DFT results

Compound & Symmetry & Theory & Formation energy from the elements [eV atom⁻¹] \\
\hline
Sc(NH$_{3}$)Br$_{3}$ & P$\bar{1}$ & r2SCAN+rVV10 & -1.24 \\
CoNi6Sn & P-6m2 & r²SCAN & 0.01 \\